Calculated properties

formula  symmetry  functional  lowest zone-center optical phonon frequency (negative if imaginary) [cm^-1]
SnAgLi2  Fm-3m  RPBE  80.71